Within r2SCAN, potassium interstitial in amorphous GeO$_2$ (charge +1, mean over cells) (remark: a learned potential made the glass) is found to have a Bader charge of potassium (K) at the beginning of the diffusion hop of 0.93 e, a total spin moment at the initial state (IS) of the hop of 0 μ_B, a nearest-neighbour distance of K in the initial state of migration of 2.88 Å and an elastic strain energy of the glass network at the start of migration of 0.24 eV.
single K atom on freestanding 1T-PtSe$_2$ monolayer with one Se vacancy in the top Se layer (where it lands from above) was studied in r²SCAN+rVV10, where its atoms-in-molecules (AIM) charge on K equals 0.87 e, its Hirshfeld atomic spin moment, K equals 0.01 μ_B, its N↑ − N↓ equals 1 μ_B and its d$_{min}$(K–Pt) equals 3.39 Å.
single K atom on freestanding 1T-SnS$_2$ monolayer with one S vacancy in the top S layer (where it lands from below) was studied in r²SCAN+rVV10, where its atoms-in-molecules (AIM) charge on K equals 0.89 e, its Hirshfeld atomic spin moment, K equals 0.01 μ_B, its N↑ − N↓ equals 1 μ_B and its d$_{min}$(K–S) equals 3.05 Å.
one potassium atom on an unsupported 1H-phase WS$_2$ monolayer with one sulfur vacancy on the upper side (where it lands from below) was studied in r²SCAN+rVV10, where its atoms-in-molecules (AIM) charge on K equals 0.90 e, its Hirshfeld atomic spin moment, K equals 0.00 μ_B, its N↑ − N↓ equals 1 μ_B and its d$_{min}$(K–S) equals 3.08 Å.
Within r²SCAN+rVV10, K single atom on suspended monolayer h-BN containing a four-atom vacancy cluster (N + 3 nearest neighbours) (where it lands) is found to have an atoms-in-molecules (AIM) charge on K of 0.88 e, a Hirshfeld atomic spin moment, K of 0.00 μ_B, a N↑ − N↓ of 1 μ_B, a d$_{min}$(K–N) of 2.75 Å and a d$_{min}$(K–B) of 3.06 Å.
Within r2SCAN, K_Ta substitutional defect in amorphous Ta$_2$N (mean over sites) (remark: a learned potential made the glass) is found to have an atoms-in-molecules (AIM) charge on K of 0.58 e, a Bader volume of K of 13.4 Å³, a magnetic moment per K atom of 0.0 μ_B and a NN distance around K of 2.45 Å.
an excess K atom in borophosphosilicate glass with B/Si = 3/14 and P/Si = 2/14 (charge +1, mean over cells' lowest sites) was studied in r2SCAN (remark: the glass is a bond-switching model), where its atoms-in-molecules (AIM) charge on K equals 0.91 e and its N↑ − N↓ equals 0 μ_B.
an extra K atom in amorphous LaAlO3 (charge +1, mean over cells) was studied in r2SCAN (remark: a learned potential made the glass), where its Bader charge of potassium (K) at the beginning of the diffusion hop equals 0.82 e, its total spin moment at the initial state (IS) of the hop equals 0 μ_B, its nearest-neighbour distance of K in the initial state of migration equals 2.59 Å and its elastic strain energy of the glass network at the start of migration equals 1.19 eV.